First-principles data

With LDA, we obtain for a 2D sheet of orthorhombic BiSbSe₃ (space group Pmn2₁, No. 31) (2-layer slab) a hole mass (harmonic mean over directions) of 0.625 m_e.

Calculations on monoclinic AsNO (space group Cc, No. 9) with vdW-DF2 yield a hole mass (harmonic mean over directions) of 2.117 m_e.

Calculations on rhombohedral PbBi₂SnO₆ (space group R3, No. 146) with r²SCAN yield a hole mass (harmonic mean over directions) of 2.922 m_e.

With r2SCAN+D3(BJ), we obtain for monoclinic Al₂Si₂O₇ (space group C2/m, No. 12) (remark: doubtful) a hole mass (harmonic mean over directions) of 1.946 m_e.

With MS0, we obtain for BeCd2SeTe2 (space group I-4m2) a hole mass (harmonic mean over directions) of 0.264 m_e.

Calculations on monoclinic Ag₂BeSiTe₂Se₂ (space group C2, No. 5) with HLE17 yield a hole mass (harmonic mean over directions) of 1.053 m_e and a median energy of the optical transitions of 5.156 eV.

Calculations on a 2D sheet of monoclinic In₂S₃ (space group Cm, No. 8) (2-layer slab) with mTASK yield a hole mass (harmonic mean over directions) of 0.823 m_e.

With LDA, we obtain for a 2D sheet of orthorhombic ScOCl (space group Pmmn, No. 59) (1-layer slab) (remark: doubtful) a hole mass (harmonic mean over directions) of 0.702 m_e.

Calculations on trigonal MnLaSbO₆ (space group P312, No. 149) with GGA-PBEsol (remark: doubtful) yield a hole mass (harmonic mean over directions) of 3.497 m_e.

Calculations on monoclinic Ga₃AlSe₄TeS (space group Pm, No. 6) with r²SCAN (remark: doubtful) yield a hole mass (harmonic mean over directions) of 0.638 m_e.

Calculations on monoclinic In₂Cu₂SiGeSe₈ (space group C2, No. 5) with r²SCAN yield a hole mass (harmonic mean over directions) of 0.400 m_e and an energy of mixing from CuInSiSe4 and CuInGeSe4 in the I-4 structure of 0.578 meV/atom.

With LDA+U, we obtain for orthorhombic ZnCa₂O₃ (space group Immm, No. 71) (remark: doubtful) a hole mass (harmonic mean over directions) of 1.032 m_e.

With GGA-PBEsol, we obtain for rhombohedral CuGdO₂ (space group R3̄m, No. 166) a hole mass (harmonic mean over directions) of 1.240 m_e, a shear modulus (Hill average) of 31.59 GPa, a Young's modulus (Hill average) of 87.29 GPa, an elastic constant C11 of 179.0 GPa, an elastic constant C12 of 69.77 GPa and an elastic constant C13 of 93.38 GPa.

Calculations on GaAl2As3 (space group Cm) with r²SCAN yield a hole mass (harmonic mean over directions) of 0.222 m_e.

Calculations on monoclinic Si₃Ge₂Sn (space group Cm, No. 8) with rSCAN yield a hole mass (harmonic mean over directions) of 0.145 m_e.

Calculations on monoclinic PtSnHfSe₆ (space group Cm, No. 8) with LDA yield a hole mass (harmonic mean over directions) of 0.407 m_e.

Calculations on CsRbIn2O2 (space group Cm) with optB86b-vdW yield a hole mass (harmonic mean over directions) of 1.306 m_e.

Calculations on tetragonal Cu₂BeCl₄ (space group I4̄2m, No. 121) with r²SCAN yield a hole mass (harmonic mean over directions) of 2.321 m_e, a shear modulus (Hill average) of 11.84 GPa, a Young's modulus (Hill average) of 31.71 GPa, an elastic constant C11 of 41.46 GPa, an elastic constant C12 of 21.54 GPa and an elastic constant C13 of 32.05 GPa.

With mTASK, we obtain for a 2D sheet of trigonal In₂Ca₂S₅ (space group P3̄m1, No. 164) (1-layer slab) a hole mass (harmonic mean over directions) of 0.650 m_e.

Calculations on monoclinic ScK₃H₆ (space group C2/m, No. 12) with HSE (remark: doubtful) yield a hole mass (harmonic mean over directions) of 1.784 m_e.

Calculations on BeTlSbCl6 (space group P3) with LDA yield a hole mass (harmonic mean over directions) of 4.711 m_e.

With TASK, we obtain for trigonal Bi₂Li₃Na₂Cs (space group P3m1, No. 156) a hole mass (harmonic mean over directions) of 0.640 m_e.

Calculations on monoclinic Ti₃SrO₇ (space group P2₁/m, No. 11) with GGA-PBEsol yield a hole mass (harmonic mean over directions) of 2.191 m_e and a median energy of the optical transitions of 6.234 eV.

Calculations on a 2D sheet of monoclinic CdV₂Cl₆ (space group C2/m, No. 12) (2-layer slab) with rVV10 (remark: not the ground state; doubtful) yield a hole mass (harmonic mean over directions) of 4.106 m_e.